DFT results

an independent-particle absorption spectrum (r²SCAN, shifted to HSE06's gap) predicts that NaSbO₂ (space group C2/c, monoclinic) has a birefringence value (Δn) at λ = 589 nm of 0.236, a refractive index at 589 nm of 2.14 and a calculated energy of the absorption threshold above the fundamental gap of 0.41 eV.